## c-indium(III) oxide, carbon on the oxygen site paired with aluminum on the indium site (C_O–Al_In), in its lowest form at each charge
HSE06 results
remark: an unsure charge correction; not checked against measurements
rate of change with pressure of E_T − E_V for the (+4/+2) level: -16 meV/GPa
pressure coefficient of E_C − ε(+4/+2): 53 meV/GPa

## rhombohedral LAO in R-3c, oxygen–aluminum divacancy (Va_O–Va_Al), in its lowest form at each charge
r2SCAN results
remark: rough, as the host's stress is far from linear; not checked against measurements
rate of change with pressure of E_T − E_V for the (-2/-3) level: 12 meV/GPa
pressure coefficient of E_C − ε(-2/-3): -18 meV/GPa